| Formula | System | Method | Remark | Frenkel-Kontorova shear soliton energy [eV/nm] | Energy per unit length of a tensile strain soliton (FK model) [eV/nm] | Width of a tensile domain wall in the Frenkel–Kontorova model [nm] |
|---|---|---|---|---|---|---|
| a bilayer of MoSiGeN4 (N-Si-N-Mo-N-Ge-N from the bottom) on MoSiGeN4 (N-Ge-N-Mo-N-Si-N from the bottom) sliding from AbBcBbA BcCaCcB to AbBcBbA CaAbAaC stacking | sites lettered from the bottom, anions in capitals | LDA | not checked against measurements | 1.476 | 2.516 | 12.07 |
| MoSSe bilayer sliding from AbA BcB to AbA CaC stacking, lower layer Se-Mo-S and upper layer S-Mo-Se from the bottom | under a vertical pressure of 8 GPa, sites lettered from the bottom, anions in capitals | rev-vdW-DF2 | not checked against measurements; sensitive to the choice of valence shells | 1.785 | 2.865 | 3.15 |
| parallel bilayer of MoSi2N4 sliding from AbBcBbA BcCaCcB to AbBcBbA CaAbAaC stacking | at +4% biaxial strain, sites lettered from the bottom, anions in capitals | r2SCAN+rVV10 | not checked against measurements | 1.775 | 2.834 | 9.79 |
| parallel bilayer of WSi2N4 sliding from AbBcBbA BcCaCcB to AbBcBbA CaAbAaC stacking | at -2% biaxial strain, sites lettered from the bottom, anions in capitals | LDA | not checked against measurements | 1.378 | 2.365 | 15.21 |
| GaSe-type Ga2SSe bilayer (upper layer Se-Ga-Ga-S, lower layer S-Ga-Ga-Se, from the bottom) sliding from AbbA BccB to AbbA CaaC stacking | sites lettered from the bottom, anions in capitals | r2SCAN+rVV10 | not checked against measurements | 0.659 | 1.074 | 7.68 |
| WSSe bilayer sliding from AbA BcB to AbA CaC stacking, lower layer S-W-Se and upper layer Se-W-S from the bottom | under a vertical pressure of 8 GPa, sites lettered from the bottom, anions in capitals | optB86b-vdW | not checked against measurements; sensitive to the choice of valence shells | 1.876 | 2.953 | 3.37 |
| untwisted (0°) bilayer GaSe under in-plane interlayer translation from AbbA BccB to AbbA CaaC | under a vertical pressure of 2 GPa, sites lettered from the bottom, anions in capitals | LDA | not checked against measurements | 1.056 | 1.709 | 4.50 |